Simulation summary

compound; space group; case; functional; remark; result
Fe2Pd8Au; C2/m; (100) surface, 13.2 Å film; GGA-PBEsol; -; calculated energy band gap 0.00 eV
orthorhombic Cs2SeS2; No. 36; As-for-S substitution (AsS), 1 in 12; HSE; -; "cell parameter a 7.938 Å; cell length b 11.21 Å; lattice parameter c 8.394 Å; average nearest-neighbor distance at the doped site 2.307 Å; relative change in volume per atom 1.752 %"
orthorhombic Zn2Cd2S3Se; No. 38; I-for-S substitution (IS) (site 2 of 2), 1 in 12; BEEF-vdW; doubtful: it includes the strain energy of another functional's geometry; substitution energy E_sub 1.42 eV
Sc6Sb5Se; C2/m; (010) surface, 6.1 Å film; HSE; -; work function Φ 4.21 eV
NiTeO2; P1; -; GGA-PBEsol; -; "cell parameter a 4.850 Å; cell length b 7.054 Å; lattice parameter c 7.116 Å"
trigonal AlIn3AsSb3; No. 156; Si-for-As substitution (SiAs), 1 in 4; MACE-MPA-0 (machine-learned potential); -; substitution energy E_sub 1.23 eV
orthorhombic Al5CuPtSr(010) surface; No. 44; 14.6 Å film; r²SCAN+D3(BJ)-ATM+SOC; doubtful: it includes the strain energy of another functional's geometry; surface formation energy 1.48 J/m^2
tetragonal TiAg2MgSe4; No. 82; -; MACE-MPA-0 (machine-learned potential); -; wavenumber of the lowest-lying optical phonon at the Brillouin zone centre (negative if imaginary) 32.69 cm⁻¹
monoclinic Sr6N2OF3(010) surface; No. 12; 5.6 Å film; r²SCAN; doubtful: it includes the strain energy of another functional's geometry; surface formation energy 1.01 J/m^2
In4P3As; -; (11-20) film, about 10 Å thick ({110} on the underlying cubic axes), with N for the outermost As; BEEF-vdW; -; electron affinity (EA) 4.53 eV
orthorhombic MnInF3(100) surface; No. 40; 6.1 Å film; GGA-PBEsol; not the ground state; largest single-site spin moment (m_max) 4.140 Bohr magnetons
Pd3V2S8; -; sheet; HISS; -; VBM depth below vacuum 7.98 eV
Y4PdCu2Zn; -; (11-20) film, about 7 Å thick ({110} on the underlying cubic axes); DFT-LDA; -; mean density of states in a window of roughly ±0.2 eV centred on EF 0.862 states/eV per atom
monoclinic Ag2Ba2S2Se(001) surface; No. 12; 11.9 Å film; r²SCAN; -; electron affinity (EA) 2.83 eV
tetragonal Cu3LiCl4; No. 121; -; PET-OMAD-S (machine-learned potential); -; bulk modulus B 47 GPa
hexagonal Ga3Pd2Gd; No. 191; -; HSE; -; V/N 17.6 Å³ per atom